Simulation summary

According to r2SCAN+U, VNbCrO6 in P42nm, No. 102 has a hole mass (in the ab plane) of 3.0 m_e and a hole mass (along c) of 4.9 m_e.
According to r2SCAN+U, MnFe3Sb2(PO4)6 in P1 has a hole mass (at 6° from [011]) of 3.3 m_e and a hole mass (at 9° from [01−1]) of 17 m_e.
According to r2SCAN+U, Hf2FeF11 in Ibam, No. 72 has a hole mass (along b) of 7.6 m_e, a hole mass (along a) of 11 m_e and a hole mass (along c) of 25 m_e.
At the r2SCAN+rVV10 level, PuSr2Cl8 in C2/m, No. 12 shows a hole mass (at 2° from the normal to the bc plane) of 1.1 m_e, a hole mass (at 2° from c) of 3.6 m_e and a hole mass (along b) of 8.8 m_e.
According to r2SCAN, Ga2CuAgO4 in P-6m2, No. 187 has a hole mass (in the ab plane) of 2.2 m_e.
At the r2SCAN+rVV10 level, BeCu2SiTe4 in I-42m, No. 121 shows a hole mass (in the ab plane) of 0.34 m_e and a hole mass (along c) of 0.39 m_e.
At the r2SCAN level, Ti2CaBa3O8 in P-3m1, No. 164 shows a hole mass (in the ab plane) of 4.1 m_e and a hole mass (along c) of 4.9 m_e.
According to r2SCAN, CdLiRbO2 in C2/m, No. 12 has a hole mass (along b) of 1.1 m_e, a hole mass (at 4° from a) of 4.9 m_e and a hole mass (at 4° from the normal to the ab plane) of 12 m_e.